First-principles data

Calculations on HfTi$_2$IrSi$_4$ (space group Pm) with DFT-PBE yield an electronic density of states near the Fermi level (within about 0.2 eV) of 0.505 states/eV per atom.
With PW91, we obtain for W$_2$GeSi$_3$ (space group Amm2) (+0.8% biaxial strain in the (001) plane) an electronic density of states near the Fermi level (within about 0.2 eV) of 0.118 states/eV per atom.
With r²SCAN+rVV10, we obtain for Ta$_2$VC$_3$ (space group Immm) (+2.4% biaxial strain in the (001) plane, other dimensions held) an electronic density of states near the Fermi level (within about 0.2 eV) of 0.461 states/eV per atom.
With PBE+D3(BJ), we obtain for Ga$_2$B$_3$N$_4$As (space group R3m) (-1.2% biaxial strain in the (0001) plane) an electronic density of states near the Fermi level (within about 0.2 eV) of 0.135 states/eV per atom, a ΔE vs. the undeformed cell of 4.891 meV/atom and a mean biaxial stress (tension positive) of -6.783 GPa.
Calculations on In3NiSn (space group Cm) with DFT-PBE yield an electronic density of states near the Fermi level (within about 0.2 eV) of 0.518 states/eV per atom.
Calculations on Ti$_4$CrN$_5$ (space group R$\bar{3}$m) (at 3 GPa) with DFT-PBE yield an electronic density of states near the Fermi level (within about 0.2 eV) of 0.427 states/eV per atom, an electron spin polarization in an energy window around E$_F$ of -4.00 % and a largest local spin magnetic moment μ$_{spin}$ of 2.233 Bohr magnetons.
Calculations on InBNP (space group Cm) with PW91 yield an electronic density of states near the Fermi level (within about 0.2 eV) of 0.174 states/eV per atom.
Calculations on PtTe$_2$ (platinum ditelluride) (space group P$\bar{3}$m1) (-1% biaxial strain in the (10-10) plane) with DFT (LDA) yield an electronic density of states near the Fermi level (within about 0.2 eV) of 0.437 states/eV per atom.
With DFT-PBEsol, we obtain for NbOsO$_4$ (space group Cmmm) an electronic density of states near the Fermi level (within about 0.2 eV) of 0.549 states/eV per atom.
With DFT (LDA), we obtain for SnTe (tin telluride) (space group Cmcm) (remark: doubtful) an electronic density of states near the Fermi level (within about 0.2 eV) of 0.034 states/eV per atom.
Calculations on BaZn$_2$ (space group Imma) (-1% biaxial strain in the (001) plane) with DFT-PBE yield an electronic density of states near the Fermi level (within about 0.2 eV) of 0.654 states/eV per atom.
With DFT-PBE, we obtain for a 2D form of Ta$_2$CS$_2$ (tantalum carbosulfide) an electronic density of states near the Fermi level (within about 0.2 eV) of 0.275 states/eV per atom and an in-plane ⟨Y$_{2D}$⟩ of 213.9 N/m.
Calculations on VSnS$_4$ (space group P$\bar{3}$m1) (+1% uniaxial strain along [1-100]) with DFT (LDA) yield an electronic density of states near the Fermi level (within about 0.2 eV) of 0.339 states/eV per atom, an electron spin polarization in an energy window around E$_F$ of 78.45 %, a largest local spin magnetic moment μ$_{spin}$ of 1.275 Bohr magnetons, a ΔE vs. the undeformed cell of 0.891 meV/atom and a uniaxial normal stress (compression negative) of 1.247 GPa.
Calculations on GaAlAsBi (space group R3m) with DFT (LDA) yield an electronic density of states near the Fermi level (within about 0.2 eV) of 0.063 states/eV per atom.
Calculations on Hg$_2$AsI (space group R$\bar{3}$m) with DFT-PBEsol yield an electronic density of states near the Fermi level (within about 0.2 eV) of 0.456 states/eV per atom and an average Fermi velocity of 5.928 10⁵ m/s.
Calculations on LaCu2 (space group P6/mmm) (at 3 GPa) with DFT-r2SCAN yield an electronic density of states near the Fermi level (within about 0.2 eV) of 0.556 states/eV per atom and an average Fermi velocity of 5.810 10⁵ m/s.